Computed values

## molybdenum nitride Mo$_5$N$_6$ [#193], spin-restricted
r²SCAN results
theoretical density: 8.17 g cm⁻³
crystal binding energy relative to isolated atoms: 5.77 eV atom⁻¹
total DOS at the Fermi energy: 0.083 per eV per atom

## cesium lithium arsenide CsLi$_2$As [#141]
r²SCAN results
theoretical density: 2.47 g cm⁻³
energy above the convex hull of competing phases: 152 meV per atom
crystal binding energy relative to isolated atoms: 2.24 eV atom⁻¹

## intermetallic Nb$_2$MoZn$_6$ [#194], spin-restricted
r²SCAN results
theoretical density: 8.67 g cm⁻³
crystal binding energy relative to isolated atoms: 3.22 eV atom⁻¹
total DOS at the Fermi energy: 0.393 per eV per atom

## lithium calcium gold silicide LiCa$_4$AuSi$_2$ [#140]
r²SCAN results
theoretical density: 3.69 g cm⁻³
energy above the convex hull of competing phases: 87 meV per atom
crystal binding energy relative to isolated atoms: 3.34 eV atom⁻¹
total DOS at the Fermi energy: 0.36 per eV per atom